formula  system  functional  remark  result
Al(C2H5)3 adsorbed on the (110) face of RhAl terminated by both aluminum and rhodium and already bearing 15.8 rhodium adatoms per square nanometer  supercell area of 1.01 nm²  optB88-vdW//rev-vdW-DF2  the same calculation in rev-vdW-DF2 missed its lab check on clean surfaces; an adsorbed state may be short-lived; it may split as it lands  chemisorption or physisorption energy (negative if bound) -3.10 eV; ΔE_ads relative to the clean surface (positive = weaker adsorption) -1.38 eV
C2H6 adsorbed on fluorinated anatase TiO2(101), with 5.2 terminal F and 5.2 bridging F per nm²  coverage 0.86 per nm², intact  r2SCAN+rVV10  not checked against measurements  E_slab+ads − E_slab − E_ads,free -0.22 eV
O3 adsorbed on α-quartz SiO2(10-10) with 7.6 vicinal silanols per nm²  coverage 0.76 per nm², intact  r2SCAN+rVV10  this method missed its lab check  E_slab+ads − E_slab − E_ads,free -0.31 eV
Ni(iPr-amd)2 adsorbed on Al-terminated Ni2Al3(10-11)  iPr-amd: N,N'-diisopropylacetamidinate  RPBE//rev-vdW-DF2  the same calculation in rev-vdW-DF2 missed its lab check; some starts fell apart, so it may be short-lived  chemisorption or physisorption energy (negative if bound) -2.07 eV; ΔE_form (ref. Ni(s), CH4(g), NH3(g), H2(g)) 16.46 eV